{"compound": "6L-WSe₂ in the AbA-BcB-AbA-BcB-AbA-BcB configuration", "system": "bottom-up stacking notation, uppercase anions", "method": "rev-vdW-DF2", "remark": "not checked against measurements", "lattice constant (fixed at the monolayer value) [Å]": 3.299, "interlayer E_bind (per interface) [meV Å⁻²]": 22.49, "electrostatic potential difference (vacuum above minus vacuum below) [mV]": -53.3, "out-of-plane 2D polarization (positive upward) [pC/m]": -0.472}
{"compound": "a 5-layer stack of InSe in AbbA CaaC AbbA CaaC AbbA stacking", "system": "sites lettered from the bottom, anions in capitals", "method": "optB86b-vdW", "remark": "not checked against measurements", "lattice constant (fixed at the monolayer value) [Å]": 4.022, "interlayer E_bind (per interface) [meV Å⁻²]": 18.83, "electrostatic potential difference (vacuum above minus vacuum below) [mV]": 0.0, "out-of-plane 2D polarization (positive upward) [pC/m]": 0.000}
{"compound": "a 5-layer stack of MoS2 in AbA BcB CaC BcB CaC stacking", "system": "sites lettered from the bottom, anions in capitals", "method": "r2SCAN+rVV10", "lattice constant (fixed at the monolayer value) [Å]": 3.171, "electrostatic potential difference (vacuum above minus vacuum below) [mV]": -110.8, "out-of-plane 2D polarization (positive upward) [pC/m]": -0.981}
{"compound": "5-layer stack of WS2 in AbA CaC BcB CaC AcA stacking", "system": "bottom-up stacking notation, uppercase anions", "method": "rev-vdW-DF2", "remark": "not checked against measurements", "lattice constant (fixed at the monolayer value) [Å]": 3.170, "interlayer E_bind (per interface) [meV Å⁻²]": 22.63, "electrostatic potential difference (vacuum above minus vacuum below) [mV]": 61.0, "out-of-plane 2D polarization (positive upward) [pC/m]": 0.540}